r²SCAN gives an O atom (bonded to 3 Ga at 1.88 to 1.90 Å) in amorphous In-Ga-Zn oxide (In:Ga:Zn = 1:3:2) (defect-free, quenched sample 1) (remark: such values missed their lab check; a learned potential made the glass) a ¹⁷O NMR quadrupolar coupling parameter C_Q of 6.46 MHz and an electric field gradient asymmetry parameter of 0.55.
LAK on r²SCAN geometries predicts that an O atom (bonded to 1 In, 1 Ga and 1 Zn; 3.62 Å from the defect) at an O vacancy holding one H (charge +1; as H on metal; the missing O was bonded to 3 In; nearest metals In at 2.2 Å, In at 2.2 Å, In at 3.0 Å, Zn at 3.2 Å and In at 3.7 Å) in amorphous InGaZnO4 of low density (4.75 g/cm³) (remark: such values missed their lab check; a learned potential made the glass) has a ¹⁷O NMR quadrupolar coupling parameter C_Q of 4.54 MHz.
r²SCAN predicts that an O atom (bonded to 2 In and 1 Ga at 1.84 to 2.14 Å) in amorphous 4:2:3 indium-gallium-zinc oxide (defect-free, melt-quenched sample 2) (remark: such values missed their lab check; a learned potential made the glass; the sign means little, as η is near 1) has a ¹⁷O NMR quadrupolar coupling parameter C_Q of -3.36 MHz and an electric field gradient asymmetry parameter of 0.90.
LAK on r²SCAN geometries gives an O atom (bonded to 3 In at 2.10 to 2.15 Å) in In-Zn-O in the amorphous phase (In:Zn at. ratio 5:1) (defect-free, melt-quenched sample 1) (remark: such values missed their lab check; a learned potential made the glass) a ¹⁷O NMR quadrupolar coupling parameter C_Q of 4.99 MHz.
HSE06 on r²SCAN geometries gives an O atom (bonded to 1 In and 2 Zn at 1.89 to 2.03 Å) in amorphous 1:1:2 indium-gallium-zinc oxide (defect-free, melt-quenched sample 5) (remark: such values missed their lab check; a learned potential made the glass) a ¹⁷O NMR quadrupolar coupling parameter C_Q of 4.70 MHz.
HSE06 on r²SCAN geometries gives an O atom (bonded to 2 Ga; to 3 Ga without the defect; 1.61 Å from the defect) at interstitial H (charge -1; as a hydroxyl; nearest metals Ga at 2.4 Å, Ga at 2.4 Å, In at 2.5 Å, In at 2.6 Å and Ga at 3.0 Å) in In-Ga-O in the amorphous phase (In:Ga at. ratio 1:5) (remark: such values missed their lab check; a learned potential made the glass; metals trap two of the electrons, and in HSE06 such forms are almost never as stable as charge +1) a ¹⁷O NMR quadrupolar coupling parameter C_Q of -4.71 MHz.
r²SCAN predicts that an O atom (bonded to 3 In and 1 Zn; 3.26 Å from the defect) at an O vacancy (charge +2; the missing O was bonded to 2 In and 2 Zn; nearest metals In at 2.4 Å, Zn at 2.5 Å, Zn at 2.5 Å, In at 2.7 Å and Zn at 3.0 Å) in amorphous 5:1:3 indium-gallium-zinc oxide (remark: such values missed their lab check; a learned potential made the glass) has a ¹⁷O NMR quadrupolar coupling parameter C_Q of 2.21 MHz and an electric field gradient asymmetry parameter of 0.75.
LAK on r²SCAN geometries predicts that an O atom (bonded to 3 In and 1 Zn; 2.93 Å from the defect) at an O vacancy (charge 0; the missing O was bonded to 2 In and 2 Zn; nearest metals Zn at 1.6 Å, In at 2.0 Å, Zn at 2.1 Å, In at 2.3 Å and Zn at 3.4 Å) in In-Zn-O in the amorphous phase (In:Zn at. ratio 1:1) (remark: such values missed their lab check; a learned potential made the glass; it may ionize in a larger cell) has a ¹⁷O NMR quadrupolar coupling parameter C_Q of -2.16 MHz.
r²SCAN gives an O atom (bonded to 2 In and 1 Zn; to 3 In and 1 Zn without the defect; 2.98 Å from the defect) at an O vacancy (charge 0; the missing O was bonded to 3 In and 1 Zn; nearest metals In at 1.2 Å, Zn at 2.1 Å, In at 2.3 Å, In at 3.1 Å and In at 3.2 Å) in In-Zn-O in the amorphous phase (In:Zn at. ratio 1:2) (remark: such values missed their lab check; a learned potential made the glass; the structure isn't a minimum in HSE06) a ¹⁷O NMR quadrupolar coupling parameter C_Q of 5.48 MHz and an electric field gradient asymmetry parameter of 0.28.
r²SCAN gives an O atom (bonded to 1 In, 1 Ga and 2 Zn; 3.45 Å from the defect) at interstitial H (charge -1; as a hydroxyl; nearest metals Zn at 2.3 Å, Ga at 2.4 Å, Ga at 2.4 Å, In at 2.8 Å and In at 2.9 Å) in amorphous In-Ga-Zn oxide (In:Ga:Zn = 2:2:1) (remark: such values missed their lab check; a learned potential made the glass; it may ionize in a larger cell; metals trap two of the electrons, and in HSE06 such forms are almost never as stable as charge +1) a ¹⁷O NMR quadrupolar coupling parameter C_Q of 1.64 MHz and an electric field gradient asymmetry parameter of 0.72.
r²SCAN with semicore states predicts that an O atom (bonded to 2 In and 2 Zn at 1.97 to 2.24 Å) in amorphous 2:1:1 indium-gallium-zinc oxide (defect-free, melt-quenched sample 5) (remark: such values missed their lab check; a learned potential made the glass) has a ¹⁷O NMR quadrupolar coupling parameter C_Q of -2.04 MHz.
r²SCAN with semicore states predicts that an O atom (bonded to 1 Ga and 3 Zn at 1.86 to 2.14 Å) in Ga-Zn-O in the amorphous phase (Ga:Zn at. ratio 1:5) (defect-free, melt-quenched sample 2) (remark: such values missed their lab check; a learned potential made the glass; the sign means little, as η is near 1) has a ¹⁷O NMR quadrupolar coupling parameter C_Q of 2.95 MHz.
LAK on r²SCAN geometries predicts that an O atom (bonded to 3 In and 1 Ga; 2.60 Å from the defect) at interstitial H (charge +1; as a hydroxyl; nearest metals Ga at 2.4 Å, In at 2.5 Å, Ga at 2.5 Å, In at 2.6 Å and In at 3.3 Å) in In-Ga-O in the amorphous phase (In:Ga at. ratio 3:1) (remark: such values missed their lab check; a learned potential made the glass) has a ¹⁷O NMR quadrupolar coupling parameter C_Q of 2.15 MHz.
HSE06 on r²SCAN geometries gives an O atom (bonded to 3 In; 3.35 Å from the defect) at an O vacancy (charge +2; the missing O was bonded to 3 In and 1 Zn; nearest metals In at 2.1 Å, In at 2.2 Å, Zn at 2.3 Å, In at 2.7 Å and Zn at 3.2 Å) in In-Zn-O in the amorphous phase (In:Zn at. ratio 2:1) (remark: such values missed their lab check; a learned potential made the glass; includes a lasting rearrangement of the glass) a ¹⁷O NMR quadrupolar coupling parameter C_Q of 5.40 MHz.
HSE06 on r²SCAN geometries predicts that an O atom (bonded to 3 In and 1 Zn; 3.34 Å from the defect) at an O vacancy holding one H (charge +1; as H on metal; the missing O was bonded to 1 In, 1 Ga and 1 Zn; nearest metals Zn at 1.8 Å, Ga at 2.0 Å, In at 2.7 Å, Zn at 3.3 Å and Zn at 3.4 Å) in amorphous In-Ga-Zn oxide (In:Ga:Zn = 5:1:6) (remark: such values missed their lab check; a learned potential made the glass; the sign means little, as η is near 1) has a ¹⁷O NMR quadrupolar coupling parameter C_Q of 2.24 MHz.
r²SCAN gives an O atom (bonded to 3 Ga at 1.92 to 1.94 Å) in amorphous Ga2O3 (defect-free, quenched sample 1) (remark: such values missed their lab check; a learned potential made the glass) a ¹⁷O NMR quadrupolar coupling parameter C_Q of 5.86 MHz and an electric field gradient asymmetry parameter of 0.30.
r²SCAN with semicore states predicts that an O atom (bonded to 3 In and 1 Zn at 2.07 to 2.15 Å) in amorphous 3:1:1 indium-gallium-zinc oxide (defect-free, melt-quenched sample 4) (remark: such values missed their lab check; a learned potential made the glass) has a ¹⁷O NMR quadrupolar coupling parameter C_Q of 2.86 MHz.
r²SCAN with semicore states predicts that an O atom (bonded to 1 In, 1 Ga and 1 Zn at 1.83 to 2.09 Å) (the lower in coupling of 2 such) in amorphous In-Ga-Zn oxide (In:Ga:Zn = 1:3:6) (defect-free, quenched sample 4) (remark: such values missed their lab check; a learned potential made the glass) has a ¹⁷O NMR quadrupolar coupling parameter C_Q of 4.57 MHz.
HSE06 on r²SCAN geometries predicts that an O atom (bonded to 2 Ga and 2 Zn at 1.93 to 2.19 Å) in amorphous 2:1:3 indium-gallium-zinc oxide (defect-free, melt-quenched sample 2) (remark: such values missed their lab check; a learned potential made the glass) has a ¹⁷O NMR quadrupolar coupling parameter C_Q of 3.56 MHz.
r²SCAN predicts that an O atom (bonded to 2 Ga and 1 Zn; 3.89 Å from the defect) at interstitial H (charge -1; as a hydroxyl; nearest metals Ga at 2.4 Å, Ga at 2.6 Å, Ga at 2.6 Å, Ga at 2.8 Å and Zn at 2.8 Å) in Ga-Zn-O in the amorphous phase (Ga:Zn at. ratio 5:1) (remark: such values missed their lab check; a learned potential made the glass; it may ionize in a larger cell; metals trap two of the electrons, and in HSE06 such forms are almost never as stable as charge +1; includes a lasting rearrangement of the glass) has a ¹⁷O NMR quadrupolar coupling parameter C_Q of 5.49 MHz and an electric field gradient asymmetry parameter of 0.28.
HSE06 on r²SCAN geometries predicts that an O atom (bonded to 3 In; 3.78 Å from the defect) at interstitial H (charge -1; as a hydroxyl; nearest metals Ga at 2.4 Å, In at 2.4 Å, Ga at 2.4 Å, In at 2.7 Å and Ga at 2.7 Å) in In-Ga-O in the amorphous phase (In:Ga at. ratio 2:1) (remark: such values missed their lab check; a learned potential made the glass; the structure isn't a minimum in HSE06; metals trap two of the electrons, and in HSE06 such forms are almost never as stable as charge +1) has a ¹⁷O NMR quadrupolar coupling parameter C_Q of 5.30 MHz.
LAK on r²SCAN geometries gives an O atom (of a hydroxyl; neighbours Zn at 2.02 Å (which has 4 O), Zn at 2.09 Å (4 O), In at 2.27 Å (5 O); H at 0.982 Å; 0.98 Å from the defect) at an O vacancy holding two H (charge +2; as one H on metal and a hydroxyl; the missing O was bonded to 1 In and 3 Zn; nearest metals Zn at 1.9 Å, Zn at 2.0 Å, Zn at 2.4 Å, In at 2.6 Å and Ga at 3.1 Å) in amorphous 1:1:4 indium-gallium-zinc oxide (remark: such values missed their lab check; a learned potential made the glass) a ¹⁷O NMR quadrupolar coupling parameter C_Q of -5.73 MHz and an electric field gradient asymmetry parameter of 0.06.